{"compound": "triclinic NaAu(IO3)4", "space_group": "P1, triclinic", "system": "hole-type charge carriers", "method": "r2SCAN with spin–orbit coupling", "remark": "The holes are so heavy that they may hop rather than move in bands, which the calculation assumes", "Seebeck coefficient (1e+18 cm⁻³ doping, 600 K) [μV/K]": 781, "Seebeck coefficient (1e+19 cm⁻³ doping, 600 K) [μV/K]": 583, "Seebeck coefficient (1e+20 cm⁻³ doping, 600 K) [μV/K]": 384, "Seebeck coefficient (1e+21 cm⁻³ doping, 600 K) [μV/K]": 185}
{"compound": "monoclinic Ba2Cu2HfSe5", "space_group": "C2/m, monoclinic", "system": "hole-type charge carriers", "method": "HSE06 with spin–orbit coupling", "Seebeck coefficient (1e+18 cm⁻³ doping, 600 K) [μV/K]": 533, "Seebeck coefficient (1e+19 cm⁻³ doping, 600 K) [μV/K]": 348, "Seebeck coefficient (1e+20 cm⁻³ doping, 600 K) [μV/K]": 189, "Seebeck coefficient (1e+21 cm⁻³ doping, 600 K) [μV/K]": 84}
{"compound": "orthorhombic Ca4NF5", "space_group": "Immm, orthorhombic", "system": "conduction-band electrons", "method": "r2SCAN with spin–orbit coupling", "Seebeck coefficient (1e+18 cm⁻³ doping, 600 K) [μV/K]": -509, "Seebeck coefficient (1e+19 cm⁻³ doping, 600 K) [μV/K]": -313, "Seebeck coefficient (1e+20 cm⁻³ doping, 600 K) [μV/K]": -136}
{"compound": "monoclinic Sb2OSeS", "space_group": "C2/m, monoclinic", "system": "hole-type charge carriers", "method": "r2SCAN with spin–orbit coupling", "remark": "The undoped crystal's own electrons and holes change the coefficient by 10 μV/K or more up to 10¹⁸ per cm³ at 900 K, and the second set's often at heavier doping and lower temperature too. Those values hang on the gap, and on giving electrons and holes the same relaxation time. r2SCAN usually makes a gap too narrow. HSE06 gives these bands a gap of 1.57 eV", "Seebeck coefficient (1e+18 cm⁻³ doping, 600 K) [μV/K]": 692, "Seebeck coefficient (1e+19 cm⁻³ doping, 600 K) [μV/K]": 494, "Seebeck coefficient (1e+20 cm⁻³ doping, 600 K) [μV/K]": 298, "Seebeck coefficient (1e+21 cm⁻³ doping, 600 K) [μV/K]": 118}
{"compound": "orthorhombic ordered Hg0.5Zn0.5Se", "space_group": "Pmn21, orthorhombic", "system": "conduction-band electrons", "method": "HSE06 with spin–orbit coupling", "Seebeck coefficient (1e+18 cm⁻³ doping, 600 K) [μV/K]": -269, "Seebeck coefficient (1e+19 cm⁻³ doping, 600 K) [μV/K]": -111}
{"compound": "tetragonal AgZnVO4", "space_group": "I-4, tetragonal", "system": "hole-type charge carriers", "method": "r2SCAN with spin–orbit coupling", "remark": "The holes are so heavy that they may hop rather than move in bands, which the calculation assumes", "Seebeck coefficient (1e+18 cm⁻³ doping, 600 K) [μV/K]": 870, "Seebeck coefficient (1e+19 cm⁻³ doping, 600 K) [μV/K]": 672, "Seebeck coefficient (1e+20 cm⁻³ doping, 600 K) [μV/K]": 473, "Seebeck coefficient (1e+21 cm⁻³ doping, 600 K) [μV/K]": 273}
{"compound": "Sr4Bi2O", "space_group": "I4/mmm", "system": "holes", "method": "HSE06 with spin–orbit coupling", "Seebeck coefficient (1e+18 cm⁻³ doping, 600 K) [μV/K]": 493, "Seebeck coefficient (1e+19 cm⁻³ doping, 600 K) [μV/K]": 301, "Seebeck coefficient (1e+20 cm⁻³ doping, 600 K) [μV/K]": 135}
{"compound": "orthorhombic perovskite YCoO3", "system": "conduction-band electrons", "method": "HSE06 with spin–orbit coupling", "Seebeck coefficient (1e+18 cm⁻³ doping, 600 K) [μV/K]": -754, "Seebeck coefficient (1e+19 cm⁻³ doping, 600 K) [μV/K]": -556, "Seebeck coefficient (1e+20 cm⁻³ doping, 600 K) [μV/K]": -359, "Seebeck coefficient (1e+21 cm⁻³ doping, 600 K) [μV/K]": -174}
{"compound": "orthorhombic NdScO3", "space_group": "Pnma, orthorhombic", "system": "hole-type charge carriers", "method": "r2SCAN with spin–orbit coupling", "Seebeck coefficient (1e+18 cm⁻³ doping, 600 K) [μV/K]": 800, "Seebeck coefficient (1e+19 cm⁻³ doping, 600 K) [μV/K]": 602, "Seebeck coefficient (1e+20 cm⁻³ doping, 600 K) [μV/K]": 405, "Seebeck coefficient (1e+21 cm⁻³ doping, 600 K) [μV/K]": 214}
{"compound": "cubic Ba2CdUO6", "space_group": "Fm-3m, cubic", "system": "hole-type charge carriers", "method": "HSE06 with spin–orbit coupling", "Seebeck coefficient (1e+18 cm⁻³ doping, 600 K) [μV/K]": 735, "Seebeck coefficient (1e+19 cm⁻³ doping, 600 K) [μV/K]": 537, "Seebeck coefficient (1e+20 cm⁻³ doping, 600 K) [μV/K]": 341, "Seebeck coefficient (1e+21 cm⁻³ doping, 600 K) [μV/K]": 159}
{"compound": "orthorhombic SrYCuTeS2", "space_group": "Cmcm, orthorhombic", "system": "conduction-band electrons", "method": "r2SCAN with spin–orbit coupling", "remark": "The undoped crystal's own electrons and holes change the coefficient by 10 μV/K or more up to 10¹⁸ per cm³ at 900 K, and the second set's often at heavier doping and lower temperature too. Those values hang on the gap, and on giving electrons and holes the same relaxation time. r2SCAN usually makes a gap too narrow. HSE06 gives these bands a gap of 1.42 eV", "Seebeck coefficient (1e+18 cm⁻³ doping, 600 K) [μV/K]": -573, "Seebeck coefficient (1e+19 cm⁻³ doping, 600 K) [μV/K]": -375, "Seebeck coefficient (1e+20 cm⁻³ doping, 600 K) [μV/K]": -187, "Seebeck coefficient (1e+21 cm⁻³ doping, 600 K) [μV/K]": -52}
{"compound": "CdI2-type HfTe2", "system": "conduction-band electrons", "method": "r2SCAN with spin–orbit coupling", "remark": "The undoped crystal's own electrons and holes change the coefficient by 10 μV/K or more up to 10²¹ per cm³ at 300 K, up to 10²¹ at 600 K and up to 10²¹ at 900 K, and the second set's often at heavier doping and lower temperature too. Those values hang on the overlap, and on giving electrons and holes the same relaxation time. r2SCAN can close a real gap. HSE06 gives these bands no gap", "Seebeck coefficient (1e+18 cm⁻³ doping, 600 K) [μV/K]": -38, "Seebeck coefficient (1e+19 cm⁻³ doping, 600 K) [μV/K]": -38, "Seebeck coefficient (1e+20 cm⁻³ doping, 600 K) [μV/K]": -43, "Seebeck coefficient (1e+21 cm⁻³ doping, 600 K) [μV/K]": -54}
{"compound": "orthorhombic La2O2(CO3)", "space_group": "Ama2, orthorhombic", "system": "hole-type charge carriers", "method": "r2SCAN with spin–orbit coupling", "Seebeck coefficient (1e+18 cm⁻³ doping, 600 K) [μV/K]": 752, "Seebeck coefficient (1e+19 cm⁻³ doping, 600 K) [μV/K]": 554, "Seebeck coefficient (1e+20 cm⁻³ doping, 600 K) [μV/K]": 356, "Seebeck coefficient (1e+21 cm⁻³ doping, 600 K) [μV/K]": 165}
{"compound": "BiTa3O9", "space_group": "P21/m", "system": "holes", "method": "HSE06 with spin–orbit coupling", "Seebeck coefficient (1e+18 cm⁻³ doping, 600 K) [μV/K]": 718, "Seebeck coefficient (1e+19 cm⁻³ doping, 600 K) [μV/K]": 520, "Seebeck coefficient (1e+20 cm⁻³ doping, 600 K) [μV/K]": 323, "Seebeck coefficient (1e+21 cm⁻³ doping, 600 K) [μV/K]": 134}
{"compound": "trigonal Mg2Ga2Se5", "space_group": "P-3m1, trigonal", "system": "hole-type charge carriers", "method": "HSE06 with spin–orbit coupling", "Seebeck coefficient (1e+18 cm⁻³ doping, 600 K) [μV/K]": 576, "Seebeck coefficient (1e+19 cm⁻³ doping, 600 K) [μV/K]": 380, "Seebeck coefficient (1e+20 cm⁻³ doping, 600 K) [μV/K]": 205, "Seebeck coefficient (1e+21 cm⁻³ doping, 600 K) [μV/K]": 104}
{"compound": "trigonal CaMg2Sb2", "space_group": "P-3m1, trigonal", "system": "conduction-band electrons", "method": "HSE06 with spin–orbit coupling", "Seebeck coefficient (1e+18 cm⁻³ doping, 600 K) [μV/K]": -587, "Seebeck coefficient (1e+19 cm⁻³ doping, 600 K) [μV/K]": -390, "Seebeck coefficient (1e+20 cm⁻³ doping, 600 K) [μV/K]": -202, "Seebeck coefficient (1e+21 cm⁻³ doping, 600 K) [μV/K]": -63}